Computed values

According to RPBE, diffusion of the pair of substitutional P and a vacancy on Al sites along the Σ5 (310)[001] symmetric tilt grain boundary in L12 Al3Sc (remark: not checked against measurements) has a segregation energy from the same defect in bulk Al3Sc (negative if bound) of -1.81 eV.